## hexagonal Hf4C2SbAs (space group P-6m2), Nb_Hf (site 1 of 2), 1 out of 16
HSE06 results
substitution energy: 0.51 eV

## orthorhombic Sr2Zn4AlSn3 (space group C222), In_Zn (site 2 of 3), 1 out of 12
vdW-DF results
remark: doubtful: it includes the strain energy of another functional's geometry
substitution energy: 0.26 eV

## monoclinic Pb3Cd2S5 (space group C2/m), In_Pb (site 1 of 2), 1 out of 9
r2SCAN results
substitution energy: 0.54 eV

## A15 V3Sn (space group Pm-3n), Sb substituting for Sn, 1 in 8
LDA results
remark: doubtful: it includes the strain energy of another functional's geometry
substitution energy: -0.72 eV

## GaBNP (space group Pmc21), Ge substituting for B, 1 in 8
LDA results
remark: doubtful: it includes the strain energy of another functional's geometry
substitution energy: 1.86 eV

## 2H-SnS2 (space group P-3m1), Ag_Sn, 1 out of 9
r2SCAN results
remark: doubtful: it includes the strain energy of another functional's geometry
substitution energy: 2.97 eV

## rhombohedral Pt3Pd5 (space group R-3m), Au_Pd (site 3 of 3), 1 out of 20
HSE06 results
remark: doubtful: it includes the strain energy of another functional's geometry
substitution energy: 0.06 eV

## monoclinic Ca2Ta2O7 (space group C2/m), Nb_Ta, 1 out of 6
LDA results
remark: doubtful: it includes the strain energy of another functional's geometry
substitution energy: 0.36 eV

## rhombohedral Sc8As3SeS4 (space group R-3m), P_As, 1 out of 6
PET-OMat-S (machine-learned potential) results
substitution energy: -0.43 eV

## NiAs-type AlAs (space group P63/mmc), Sn substituting for Al, 1 in 18
PBEsol results
substitution energy: 0.97 eV

## monoclinic HfTiSe3Te (space group P2_1/m), Ta_Ti, 1 out of 4
PET-OMAD-S (machine-learned potential) results
remark: doubtful: it includes the strain energy of another functional's geometry
substitution energy: 1.00 eV

## rhombohedral ZnGaAsS (space group R3m), Sn_Ga, 1 out of 13
r2SCAN results
remark: doubtful
substitution energy: 2.02 eV